DFT results

Q: What does PBEsol give for the neutral point defect Va_Cd (site 6 of 6) in trigonal Cd3STe2 [P3m1, #156] (pure-element reservoirs, 48-atom supercell)?
A: The E_f is 2.60 eV.

Q: What does PBEsol give for the neutral point defect Sn_Sb in orthorhombic La3SnSb2 [Immm, #71] (pure-element reservoirs, 30-atom supercell)?
A: The E_f is 1.35 eV.

Q: What does HSE06 give for the neutral point defect Va_In (site 6 of 6) in trigonal In3PAs2 [P3m1, #156] (pure-element reservoirs, 48-atom supercell) (remark: doubtful: it includes the strain energy of another functional's geometry)?
A: The E_f is 4.36 eV.

Q: What does PET-MAD-S 1.6 (machine-learned potential) give for the neutral point defect Va_Ti (site 2 of 2) in tetragonal Ti5TaSb2 [P-4m2, #115] (pure-element reservoirs, 32-atom supercell)?
A: The E_f is 1.88 eV.

Task: estimate the r2SCAN result for the neutral point defect Va_Rb in orthorhombic Rb2PbTe2 [Ibam, #72] (pure-element reservoirs, 30-atom supercell).
Answer: E_f 2.41 eV

Q: What does PET-MAD-S 1.6 (machine-learned potential) give for a neutral Mg vacancy (site 1 of 2) in Mg4ZrNb3N8 [R-3m] (32-atom cell, from the pure elements)?
A: The E_f is 2.62 eV.

Q: What does HSE06 give for the neutral point defect Zn_i in rhombohedral CdZn3S3Te [R3m, #160] (pure-element reservoirs, 32-atom supercell)?
A: The E_f is 1.93 eV.

Q: What does WC give for the neutral point defect Va_Si in monoclinic lutetium pyrosilicate (Lu2Si2O7) [P21/c, #14] (pure-element reservoirs, 44-atom supercell) (remark: doubtful: it includes the strain energy of another functional's geometry)?
A: The E_f is 15.17 eV.

Q: What does r2SCAN+D3(BJ)-ATM give for the neutral point defect N_Zn in hexagonal Ti3ZnN [P63/mmc, #194] (pure-element reservoirs, 30-atom supercell)?
A: The E_f is 0.62 eV.

Task: estimate the PBEsol result for the neutral point defect Va_Al (site 3 of 3) in tetragonal Ca2PtPd3Al4 [P-4m2, #115] (pure-element reservoirs, 30-atom supercell).
Answer: E_f 1.75 eV

Task: estimate the rMS-RPBEl result for the neutral point defect Va_Mo (site 1 of 2) in hexagonal Mo2Ru3Co3 [P-6m2, #187] (pure-element reservoirs, 24-atom supercell) (remark: doubtful: it includes the strain energy of another functional's geometry).
Answer: E_f 3.52 eV

Task: estimate the r2SCAN result for the neutral point defect Va_S (site 1 of 4) in monoclinic KYGeS4 [P21, #4] (pure-element reservoirs, 28-atom supercell).
Answer: E_f 1.98 eV